First-principles data

CuAu-ordered InGaSb2, uniaxial [100] strain of +1.2% | GGA-PBE | lowest optical-branch frequency at the BZ center (negative for an imaginary mode) 42.67 cm-1